Simulation summary

DFT-r2SCAN predicts that Th2Zr3Ge4 (Pnma) has a surface energy of the most stable facet and termination of 1.36 J/m^2 and a work function Φ for the most stable facet and termination of 4.10 eV.
DFT-r2SCAN gives NbW4Si10 (#139) a surface energy of the most stable facet and termination of 2.35 J/m^2.
DFT-r2SCAN gives Y3Cu2Ga (#164) a surface energy of the most stable facet and termination of 1.14 J/m^2 and a work function Φ for the most stable facet and termination of 3.47 eV.
r2SCAN+rVV10 predicts that Y3C (#71) has a surface energy of the most stable facet and termination of 0.98 J/m^2 and a work function Φ for the most stable facet and termination of 3.03 eV.
DFT-r2SCAN predicts that Sc3Ir4In (#166) has a surface energy of the most stable facet and termination of 1.62 J/m^2 and a work function Φ for the most stable facet and termination of 4.71 eV.
r2SCAN+rVV10 predicts that SbTe2 (#164) has a surface energy of the most stable facet and termination of 0.19 J/m^2 and a work function Φ for the most stable facet and termination of 4.38 eV.
DFT-r2SCAN predicts that eta-Hf3N2 (#166) has a surface energy of the most stable facet and termination of 1.81 J/m^2 and a work function Φ for the most stable facet and termination of 3.27 eV.
DFT-r2SCAN gives ScCuGa5 (#123) a surface energy of the most stable facet and termination of 0.75 J/m^2 and a work function Φ for the most stable facet and termination of 4.34 eV.
DFT-r2SCAN gives ScMg2Ag (Fm-3m) a surface energy of the most stable facet and termination of 0.85 J/m^2 and a work function Φ for the most stable facet and termination of 3.37 eV.
DFT-r2SCAN gives CaCu4Si3 (#123) a surface energy of the most stable facet and termination of 1.08 J/m^2.
DFT-r2SCAN predicts that MgNi5As2 (#11) has a surface energy of the most stable facet and termination of 0.85 J/m^2 and a work function Φ for the most stable facet and termination of 4.13 eV.
r2SCAN+rVV10 gives Pd2CuAl4 (#166) a surface energy of the most stable facet and termination of 1.42 J/m^2 and a work function Φ for the most stable facet and termination of 4.44 eV.
DFT-r2SCAN gives Sr9Sn3O2 (#164) a surface energy of the most stable facet and termination of 0.56 J/m^2.
DFT-r2SCAN gives TaIr2Zn (I4/mmm) a surface energy of the most stable facet and termination of 2.05 J/m^2.
DFT-r2SCAN predicts that FeAl2B2 (#127) has a surface energy of the most stable facet and termination of 1.55 J/m^2 and a work function Φ for the most stable facet and termination of 4.33 eV.
r2SCAN+rVV10 gives Zr5SiSb3 (#193) a surface energy of the most stable facet and termination of 0.89 J/m^2 and a work function Φ for the most stable facet and termination of 4.27 eV.
DFT-r2SCAN gives Sc2HfN3 (#164) a surface energy of the most stable facet and termination of 1.52 J/m^2 and a work function Φ for the most stable facet and termination of 2.02 eV.
DFT-r2SCAN gives epsilon-Fe5Al8 a surface energy of the most stable facet and termination of 1.48 J/m^2.
DFT-r2SCAN gives Re2N (#194) a surface energy of the most stable facet and termination of 1.18 J/m^2 and a work function Φ for the most stable facet and termination of 5.79 eV.
DFT-r2SCAN predicts that YZrSb (#139) has a surface energy of the most stable facet and termination of 0.71 J/m^2 and a work function Φ for the most stable facet and termination of 3.99 eV.
r2SCAN+rVV10 gives Ba3Ag4Bi4 (#71) a surface energy of the most stable facet and termination of 0.56 J/m^2.
DFT-r2SCAN gives BaCaAg (#14) a surface energy of the most stable facet and termination of 0.35 J/m^2 and a work function Φ for the most stable facet and termination of 2.34 eV.
DFT-r2SCAN gives Ta2Mo (#139) a surface energy of the most stable facet and termination of 2.70 J/m^2 and a work function Φ for the most stable facet and termination of 4.84 eV.
DFT-r2SCAN gives ZrFe2Si2 (#139) a surface energy of the most stable facet and termination of 1.66 J/m^2 and a work function Φ for the most stable facet and termination of 4.34 eV.
DFT-r2SCAN predicts that Y10Sn3Te3 (#189) has a surface energy of the most stable facet and termination of 0.48 J/m^2 and a work function Φ for the most stable facet and termination of 2.92 eV.
r2SCAN+rVV10 predicts that BaSi (Cmcm) has a surface energy of the most stable facet and termination of 0.40 J/m^2 and a work function Φ for the most stable facet and termination of 1.77 eV.
DFT-r2SCAN predicts that CuZr4Se8 (F-43m) has a surface energy of the most stable facet and termination of 0.40 J/m^2 and a work function Φ for the most stable facet and termination of 4.70 eV.
DFT-r2SCAN predicts that La3Al (Pm-3m) has a surface energy of the most stable facet and termination of 0.78 J/m^2 and a work function Φ for the most stable facet and termination of 3.05 eV.
DFT-r2SCAN gives Sc6O (#162) a surface energy of the most stable facet and termination of 1.22 J/m^2 and a work function Φ for the most stable facet and termination of 3.26 eV.
DFT-r2SCAN predicts that Y6In2N (#225) has a surface energy of the most stable facet and termination of 0.84 J/m^2 and a work function Φ for the most stable facet and termination of 3.05 eV.
DFT-r2SCAN gives Zr5C3Bi2 (#166) a surface energy of the most stable facet and termination of 0.15 J/m^2 and a work function Φ for the most stable facet and termination of 4.35 eV.
r2SCAN+rVV10 gives rock-salt yttrium monosulfide a surface energy of the most stable facet and termination of 0.81 J/m^2 and a work function Φ for the most stable facet and termination of 2.42 eV.